Computed values

| Crystal | Space group | System | Method | Remark | Result |
|---|---|---|---|---|---|
| MgZn7Se8 | F-43m | palladium substituting for magnesium, ordered alloy, under the most favorable growth conditions for the defect, Δμ_Pd = -0.17 eV and Δμ_Mg = -2.34 eV relative to the elemental phases | r²SCAN with HSE06 band edges | not checked against measurements | E_f(q = +2, EF = E_VBM) 0.88 eV; E_f(q = +1, EF = E_VBM) 0.85 eV; E_f(q = 0, EF = E_VBM) 1.52 eV; E_f(q = -1, EF = E_VBM) 3.07 eV; E_f(q = -2, EF = E_VBM) 5.64 eV; formation energy (EF = Eg/2) 1.52 eV |
| cubic SrTiO3 | Pm-3m | Gd on Sr's site, in the growth that favours it most, with chemical potentials relative to the elements of -2.57 eV for Gd and -2.26 eV for Sr | r²SCAN with HSE06 band edges + a hydrogenic model with r²SCAN's band mass | the guest's 4f shell is frozen; not checked against measurements | E_f(q = 0, EF = E_VBM) -0.03 eV |
| Ge4Se3S | P-1 | gold substituting for germanium, ordered alloy, Wyckoff 2i, coordinated by 1 S and 2 Se at an average distance of 2.53 Å, most favourable growth limit, chemical potentials relative to the elemental phases of 0 eV (Au) and 0 eV (Ge) | r²SCAN+rVV10 with HSE06 band edges | not checked against measurements | E_f(q = 0, EF = E_VBM) 1.42 eV; E_f(q = -1, EF = E_VBM) 1.52 eV; E_f(q = -2, EF = E_VBM) 2.72 eV; E_f(q = -3, EF = E_VBM) 3.71 eV; formation energy (EF = Eg/2) 0.79 eV |
| ZrSiO4 | I41/amd | Cr on Zr's site, in the growth that favours it most, with chemical potentials relative to the elements of -4.49 eV for Cr and -9.29 eV for Zr | r²SCAN with HSE06 band edges | not checked against measurements | E_f(q = +2, EF = E_VBM) 1.57 eV; E_f(q = +1, EF = E_VBM) 1.92 eV; E_f(q = 0, EF = E_VBM) 2.79 eV; E_f(q = -1, EF = E_VBM) 4.67 eV; E_f(q = -2, EF = E_VBM) 9.46 eV; formation energy (EF = Eg/2) 1.45 eV |
| In3AlAs4 | P-43m | Li on In's site, an ordered alloy, in the growth that favours it most, with chemical potentials relative to the elements of -1.15 eV for Li and -0.72 eV for In | r²SCAN+rVV10 with HSE06 band edges | not checked against measurements | E_f(q = +2, EF = E_VBM) 2.32 eV; E_f(q = 0, EF = E_VBM) 2.18 eV; E_f(q = -1, EF = E_VBM) 2.22 eV; E_f(q = -2, EF = E_VBM) 2.53 eV; formation energy (EF = Eg/2) 1.50 eV |
| anosovite-type Ta3N5 | - | calcium substituting for tantalum, at the 4c site, 6-fold coordinated by nitrogen (mean distance 2.08 Å), calcium and tantalum chemical potentials of -2.25 and -1.68 eV with the elements taken as zero | r²SCAN with HSE06 band edges | a lower state may be missing; not converged with the cell's size; not checked against measurements | E_f(q = +1, EF = E_VBM) 3.78 eV; E_f(q = 0, EF = E_VBM) 4.70 eV |
| 2H-MoSe2 | - | cerium substituting for molybdenum, for atomic reservoirs at Δμ(Ce) = 0 eV and Δμ(Mo) = 0 eV, zero being the pure element | r²SCAN+rVV10 with HSE06 band edges | not checked against measurements | E_f(q = 0, EF = E_VBM) 0.31 eV; E_f(q = -1, EF = E_VBM) 0.58 eV; E_f(q = -2, EF = E_VBM) 1.29 eV; formation energy (EF = Eg/2) -0.12 eV |
| InSb | - | interstitial lithium, dopant-favourable growth limit, μ_Li − μ_Li(elemental) = -0.84 eV | r²SCAN+rVV10 with HSE06 band edges | an unsure finite-size correction; a lower state may be missing; not checked against measurements | E_f(q = +1, EF = E_VBM) -0.31 eV; formation energy (EF = Eg/2) -0.13 eV |
| cubic BAs | - | potassium substituting for boron, at the chemical-potential limit giving the lowest formation energy, Δμ(K) = -1.74 eV, Δμ(B) = -0.24 eV (elemental references) | r²SCAN with HSE06 band edges | not converged with the cell's size; not checked against measurements | E_f(q = 0, EF = E_VBM) 8.75 eV; E_f(q = -1, EF = E_VBM) 9.73 eV; E_f(q = -2, EF = E_VBM) 11.24 eV; formation energy (EF = Eg/2) 8.75 eV |